DFT results

At the r²SCAN level, interstitial Ta at the Frank partial of interstitial type in silicon (space group #227) (Burgers vector 1/3⟨111⟩, line along ⟨110⟩, fault plane (111), core structure: 5/7 ring, with every atom fourfold, one defect per 15.4 Å of line) shows a dNN(Ta) at the dislocation core, q = 0 of 2.49 angstrom, a Löwdin charge on Ta at the dislocation core in charge state 0 of 0.36 e, a Hirshfeld moment on the Ta atom at the dislocation core (q = 0) of 0.50 μB, a distance from the dislocation core center to the most stable site, q = 0 of 1.9 angstrom and an excess Voronoi volume, in the undecorated dislocation core, of the lowest-energy site for defect charge 0 of 1.2 %.